Calculated properties

GaAs (space group F-43m) doped with Hf to 1.4×10²¹ cm⁻³ (6.25% substitution of Ga), without spin-orbit coupling, periodic arrangement of neutral dopant atoms, undoped bulk r2SCAN cell dimensions by LAK on r2SCAN geometries (remark: not checked against measurements) -> computed mean energy of the majority-spin in-gap impurity band above the valence band maximum 1.61 eV, computed low-energy edge of the spin-majority impurity band (IB) in the forbidden gap, measured from the VB top 1.38 eV, computed E_top − E_VBM of the majority-spin in-gap impurity band 1.74 eV, filling fraction of the dopant-induced majority-spin band in the gap 70 %, dopant (Hf) contribution to the spin-majority defect band in the gap 62 %, weight of the majority-spin in-gap impurity band on the neighbors of Hf 5 %
zinc-blende SiC (3C, F-43m) with 3.12% Be substitution on the C sublattice (1.5×10²¹ dopants/cm³), periodic impurity array (q = 0), undoped r2SCAN latt. params., site sym. -42m, w/o SOC by LAK on r2SCAN geometries (remark: not checked against measurements; another form is close in energy, and other methods may prefer it; the valence band edge is ill-defined) -> computed mean energy of the majority-spin in-gap impurity band above the valence band maximum 0.53 eV, computed low-energy edge of the spin-majority impurity band (IB) in the forbidden gap, measured from the VB top 0.14 eV, computed E_top − E_VBM of the majority-spin in-gap impurity band 0.79 eV, filling fraction of the dopant-induced majority-spin band in the gap 100 %, dopant (Be) contribution to the spin-majority defect band in the gap 24 %, weight of the majority-spin in-gap impurity band on the neighbors of Be 26 %
cadmium-doped cubic BN (space group F-43m), 6.25% B-site substitution, 5.3×10²¹ cm⁻³, without spin-orbit coupling, periodic arrangement of neutral dopant atoms, undoped bulk r2SCAN cell dimensions by LAK on r2SCAN geometries (remark: not checked against measurements; its carriers are neither clearly free nor bound; the valence band edge is ill-defined) -> computed mean energy of the majority-spin in-gap impurity band above the valence band maximum 0.35 eV, computed low-energy edge of the spin-majority impurity band (IB) in the forbidden gap, measured from the VB top 0.16 eV, computed E_top − E_VBM of the majority-spin in-gap impurity band 0.68 eV, filling fraction of the dopant-induced majority-spin band in the gap 100 %, dopant (Cd) contribution to the spin-majority defect band in the gap 20 %, weight of the majority-spin in-gap impurity band on the neighbors of Cd 43 %
4H-SiC (P63mc) with a substitutional Zn concentration of 3.0×10²¹/cm³ (6.25% of Si lattice sites), periodic neutral impurity centers of 3m symmetry, hexagonal site with a first shell of 4 C, pristine r2SCAN lattice vectors, non-SOC calculation by DFT (r2SCAN) (remark: not checked against measurements; another form is close in energy, and other methods may prefer it; its carriers are neither clearly free nor bound; the valence band edge is ill-defined) -> computed mean energy of the majority-spin in-gap impurity band above the valence band maximum 0.24 eV, computed low-energy edge of the spin-majority impurity band (IB) in the forbidden gap, measured from the VB top -0.24 eV, computed E_top − E_VBM of the majority-spin in-gap impurity band 0.59 eV, filling fraction of the dopant-induced majority-spin band in the gap 39 %, dopant (Zn) contribution to the spin-majority defect band in the gap 18 %, weight of the majority-spin in-gap impurity band on the neighbors of Zn 54 %
GaAs (space group F-43m) doped with Pb to 1.4×10²¹ cm⁻³ (6.25% substitution of Ga), without spin-orbit coupling, periodic arrangement of neutral dopant atoms, undoped bulk r2SCAN cell dimensions by TASK on r2SCAN geometries (remark: not checked against measurements; its carriers are neither clearly free nor bound) -> computed mean energy of the majority-spin in-gap impurity band above the valence band maximum 1.25 eV, computed low-energy edge of the spin-majority impurity band (IB) in the forbidden gap, measured from the VB top 0.71 eV, computed E_top − E_VBM of the majority-spin in-gap impurity band 1.38 eV, filling fraction of the dopant-induced majority-spin band in the gap 92 %, dopant (Pb) contribution to the spin-majority defect band in the gap 27 %, weight of the majority-spin in-gap impurity band on the neighbors of Pb 48 %
cubic SrTiO3 (Pm-3m) doped with Mo on 3.7% of the Ti sites (6.2×10²⁰ cm⁻³), periodic array of neutral dopants, at the undoped r2SCAN lattice, site symmetry 4/mmm, no spin-orbit coupling by LAK on r2SCAN geometries (remark: not checked against measurements; another form is close in energy, and other methods may prefer it) -> computed mean energy of the majority-spin in-gap impurity band above the valence band maximum 2.01 eV, computed low-energy edge of the spin-majority impurity band (IB) in the forbidden gap, measured from the VB top 1.87 eV, computed E_top − E_VBM of the majority-spin in-gap impurity band 2.10 eV, filling fraction of the dopant-induced majority-spin band in the gap 100 %, dopant (Mo) contribution to the spin-majority defect band in the gap 58 %, weight of the majority-spin in-gap impurity band on the neighbors of Mo 15 %
P63mc phase of AlN incorporating 3.0×10²¹ Ge atoms per cm³ in place of 6.25% of its Al atoms, without spin-orbit coupling, periodic arrangement of neutral dopant atoms, undoped bulk r2SCAN cell dimensions by TASK on r2SCAN geometries (remark: not checked against measurements; its carriers are neither clearly free nor bound) -> computed mean energy of the majority-spin in-gap impurity band above the valence band maximum 4.98 eV, computed low-energy edge of the spin-majority impurity band (IB) in the forbidden gap, measured from the VB top 3.99 eV, computed E_top − E_VBM of the majority-spin in-gap impurity band 5.53 eV, filling fraction of the dopant-induced majority-spin band in the gap 80 %, dopant (Ge) contribution to the spin-majority defect band in the gap 38 %, weight of the majority-spin in-gap impurity band on the neighbors of Ge 50 %
hexagonal 2H-MoTe2 (P63/mmc) with Mo sites 3.12% occupied by Re (4.1×10²⁰ dopants/cm³), bulk layered crystal, periodic neutral dopants, undoped r2SCAN+rVV10 lattice, site symmetry mm2, no SOC by TASK on r2SCAN+rVV10 geometries (remark: not checked against measurements; another form is close in energy, and other methods may prefer it) -> computed mean energy of the majority-spin in-gap impurity band above the valence band maximum 0.59 eV, computed low-energy edge of the spin-majority impurity band (IB) in the forbidden gap, measured from the VB top 0.54 eV, computed E_top − E_VBM of the majority-spin in-gap impurity band 0.65 eV, filling fraction of the dopant-induced majority-spin band in the gap 100 %, dopant (Re) contribution to the spin-majority defect band in the gap 26 %, weight of the majority-spin in-gap impurity band on the neighbors of Re 10 %
Nb-doped rutile GeO2 (P42/mnm) with 6.25% of the Ge sites substituted (2.2×10²¹ cm⁻³), without spin-orbit coupling, periodic arrangement of neutral dopant atoms, undoped bulk r2SCAN cell dimensions by LAK on r2SCAN geometries (remark: not checked against measurements) -> computed mean energy of the majority-spin in-gap impurity band above the valence band maximum 2.43 eV, computed low-energy edge of the spin-majority impurity band (IB) in the forbidden gap, measured from the VB top 2.32 eV, computed E_top − E_VBM of the majority-spin in-gap impurity band 2.50 eV, filling fraction of the dopant-induced majority-spin band in the gap 100 %, dopant (Nb) contribution to the spin-majority defect band in the gap 80 %, weight of the majority-spin in-gap impurity band on the neighbors of Nb 5 %
molybdenum-doped cubic SrTiO3 (space group Pm-3m), 6.25% Ti-site substitution, 1.0×10²¹ cm⁻³, periodic array of neutral dopants, at the undoped r2SCAN lattice, site symmetry m-3m, no spin-orbit coupling by DFT (r2SCAN) (remark: not checked against measurements; another form is close in energy, and other methods may prefer it; its carriers are neither clearly free nor bound) -> computed mean energy of the majority-spin in-gap impurity band above the valence band maximum 2.10 eV, computed low-energy edge of the spin-majority impurity band (IB) in the forbidden gap, measured from the VB top 1.84 eV, computed E_top − E_VBM of the majority-spin in-gap impurity band 2.32 eV, filling fraction of the dopant-induced majority-spin band in the gap 67 %, dopant (Mo) contribution to the spin-majority defect band in the gap 53 %, weight of the majority-spin in-gap impurity band on the neighbors of Mo 13 %
BP (space group F-43m) doped with O to 2.7×10²¹ cm⁻³ (6.25% substitution of P), periodic impurity array (q = 0), undoped r2SCAN latt. params., site sym. 3m, w/o SOC by DFT (r2SCAN) (remark: not checked against measurements) -> computed mean energy of the majority-spin in-gap impurity band above the valence band maximum 0.65 eV, computed low-energy edge of the spin-majority impurity band (IB) in the forbidden gap, measured from the VB top 0.50 eV, computed E_top − E_VBM of the majority-spin in-gap impurity band 0.76 eV, filling fraction of the dopant-induced majority-spin band in the gap 100 %, dopant (O) contribution to the spin-majority defect band in the gap 7 %, weight of the majority-spin in-gap impurity band on the neighbors of O 43 %
P63mc phase of AlN incorporating 1.3×10²¹ Ge atoms per cm³ in place of 2.78% of its Al atoms, without spin-orbit coupling, periodic arrangement of neutral dopant atoms, undoped bulk r2SCAN cell dimensions by TASK on r2SCAN geometries (remark: not checked against measurements) -> computed mean energy of the majority-spin in-gap impurity band above the valence band maximum 4.20 eV, computed low-energy edge of the spin-majority impurity band (IB) in the forbidden gap, measured from the VB top 4.04 eV, computed E_top − E_VBM of the majority-spin in-gap impurity band 4.28 eV, filling fraction of the dopant-induced majority-spin band in the gap 100 %, dopant (Ge) contribution to the spin-majority defect band in the gap 36 %, weight of the majority-spin in-gap impurity band on the neighbors of Ge 51 %